First-principles data

Na3Tl4AgCl8 (R-3m, #166) | r2SCAN+rVV10 | ΔEf: -1.46 eV/atom
Ca6Ir2Au (Immm, #71) | r2SCAN | ΔEf: -0.43 eV/atom